DFT results

| compound | space group | method | remark | E_f [eV atom⁻¹] |
|---|---|---|---|---|
| SnPb2SiO8 | Cmm2 | r²SCAN+rVV10 | - | -1.64 |
| barium calcium tungstate | No. 87 | r2SCAN | doubtful: it includes the strain energy of another functional's geometry | -3.10 |
| corundum-type Mg4Ta2O9 | - | PBE | - | -2.82 |
| CoCu | No. 65 | PBEsol | - | 0.20 |